crystal, system, theory, remark, result
amorphous ternary oxide containing indium and zinc in a mole ratio of 5 to 1, "O atom (neighbours In at 2.10 Å (which has 5 O), In at 2.12 Å (5 O), In at 2.33 Å (6 O), Zn at 2.46 Å (5 O)), quenched sample no. 2, free of defects, convolved with a 1 eV broadening function, energies calibrated on the observed peak of ZnO", LAK with a full core hole on r2SCAN geometries, such values missed their lab check; a learned potential made the glass, onset of the O K-edge absorption (where the cross-section reaches 0.25 Mb) 531.35 eV; centroid of the O K-edge absorption (over 528 to 548 eV) 537.96 eV; peak energy of the O K-edge absorption (1st of 3 peaks) 533.4 eV; peak energy of the O K-edge absorption (2nd of 3 peaks) 536.7 eV; peak energy of the O K-edge absorption (3rd of 3 peaks) 544.3 eV
low-density amorphous InGaZnO4 (5.53 g/cm³), "O atom (neighbours Zn at 1.95 Å (which has 4 O), Zn at 1.96 Å (5 O), In at 2.21 Å (6 O), In at 2.28 Å (6 O)), quenched sample no. 8, free of defects, convolved with a 1 eV broadening function, energies calibrated on the observed peak of ZnO", r2SCAN with a full core hole, such values missed their lab check; a learned potential made the glass, onset of the O K-edge absorption (where the cross-section reaches 0.25 Mb) 531.96 eV; centroid of the O K-edge absorption (over 528 to 548 eV) 538.50 eV; peak energy of the O K-edge absorption (1st of 2 peaks) 534.2 eV; peak energy of the O K-edge absorption (2nd of 2 peaks) 538.7 eV
a-InGaZnO (In:Ga:Zn = 2:1:2), O atom (of those within 4 Å) whose 1s level changes most at an O vacancy (charge 0), r2SCAN with a full core hole, such values missed their lab check; a learned potential made the glass; some sites may ionize in a larger cell; some sites include a lasting rearrangement of the glass, "onset of the O K-edge absorption (where the cross-section reaches 0.25 Mb, with 1 eV broadening, calibrated to ZnO's measured peak, mean over the 3 sites where it's bonded to 1 In and 2 Ga) 532.01 eV; centroid of the O K-edge absorption (over 528 to 548 eV, with 1 eV broadening, calibrated to ZnO's measured peak, mean over 27 sites) 538.56 eV; centroid of the O K-edge absorption (over 528 to 548 eV, with 1 eV broadening, calibrated to ZnO's measured peak, lowest of 27 sites) 538.13 eV; centroid of the O K-edge absorption (over 528 to 548 eV, with 1 eV broadening, calibrated to ZnO's measured peak, highest of 27 sites) 539.17 eV; scatter (1σ) of the centroid of the O K-edge absorption (over 27 sites) 0.29 eV"
a-InGaZnO (In:Ga:Zn = 1:3:2), "O atom (neighbours Ga at 1.88 Å (which has 5 O), Ga at 1.92 Å (5 O), Ga at 1.93 Å (5 O), In at 2.39 Å (6 O)), quenched sample no. 8, free of defects, convolved with a 1 eV broadening function, energies calibrated on the observed peak of ZnO", LAK with a full core hole on r2SCAN geometries, such values missed their lab check; a learned potential made the glass, onset of the O K-edge absorption (where the cross-section reaches 0.25 Mb) 532.69 eV; centroid of the O K-edge absorption (over 528 to 548 eV) 539.52 eV; peak energy of the O K-edge absorption (1st of 3 peaks) 534.4 eV; peak energy of the O K-edge absorption (2nd of 3 peaks) 538.1 eV; peak energy of the O K-edge absorption (3rd of 3 peaks) 543.5 eV